Calculated properties

crystal & space group & case & theory & remark & result \\
\hline
LaCO & No. 12 & (010) face, d$_{slab}$ = 5.9 Å & optB88-vdW & - & surface energy 1.10 J/m² \\
Co$_{4}$B$_{6}$O$_{13}$ & No. 217 & substitutional S on the O site (4-fold site), 1 of 26 replaced & r2SCAN & not the ground state & cell spin magnetic moment 24 μ_B; maximum spin magnetic moment on a single atom 2.585 μ_B \\
potassium manganese chloride (KMnCl$_{3}$) & No. 140 & substitutional O on the Cl site (2-fold site), 1 of 24 replaced & HSE06 & - & theoretical largest spacing between adjacent energy levels near the Fermi level 2.561 eV; theoretical HOMO-LUMO gap 2.561 eV; cell spin magnetic moment 1 μ_B; maximum spin magnetic moment on a single atom 4.589 μ_B \\
HgZnSSe & No. 6 & (010) face, d$_{slab}$ = 10.1 Å & r2SCAN & - & surface energy 0.24 J/m² \\
PtNi$_{3}$ & No. 139 & (100) face, d$_{slab}$ = 5.4 Å & optB88-vdW & - & net magnetization 0.62 μ_B/atom \\
La3ZnIn2 & P-3m1 & (10-10) surface, 4.7 Å film & PBEsol & - & surface energy 0.94 J/m² \\
Mg$_{2}$Ir$_{2}$Al & No. 71 & neutral Mg vacancy, simulation box of 30 atoms & r²SCAN-L & - & density of states N(E) averaged over approximately E$_{F}$ ± 0.4 eV 0.430 states/eV per atom \\
Y$_{3}$InO & No. 194 & neutral In vacancy, simulation box of 30 atoms & r2SCAN & - & density of states N(E) averaged over approximately E$_{F}$ ± 0.4 eV 0.945 states/eV per atom \\
La$_{3}$W$_{2}$N$_{6}$ & No. 139 & neutral La vacancy (9-fold site), 33-atom simulation cell, with respect to the elemental phases & MACE-MPA-0 (machine-learned potential) & - & formation energy E$_{f}$ 3.03 eV \\
cubic perovskite rubidium magnesium chloride & - & substitutional Sb on the Mg site, 1 of 7 replaced & r2SCAN & - & unit-cell edge length a 5.090 angstrom; mean dopant–neighbour distance over the 6 closest atoms 2.763 angstrom; volumetric strain based on volume per atom 5.131 % \\
Ca$_{5}$Ag & No. 12 & (010) face, d$_{slab}$ = 7.7 Å & vdW-DF2 & - & work function φ 1.93 eV \\
NiGeP$_{3}$ & No. 9 & neutral Ni vacancy, simulation box of 30 atoms & HSE06 & - & density of states N(E) averaged over approximately E$_{F}$ ± 0.4 eV 0.220 states/eV per atom \\